First-principles data

| Compound | Case | Theory | Remark | Vertical level above valence band of 4H-SiC (charge -2 to -3) [eV] | Relaxation energy after the vertical transition (charge -2 to -3) [eV] | Vertical level above valence band of 4H-SiC (charge -3 to -2) [eV] | Relaxation energy after the vertical transition (charge -3 to -2) [eV] | Mass-weighted displacement ΔQ between the charge states (-2/-3) [amu^½ Å] |
|---|---|---|---|---|---|---|---|---|
| missing Si atom near the SiO2/4H-SiC(11-20) interface | 4H-SiC side of interface 1, depth 6.8 Å, site with 4 C neighbors | HSE06 hybrid DFT | one site in one model; this method missed its lab check | 3.21 | 0.35 | 2.50 | 0.36 | 0.9 |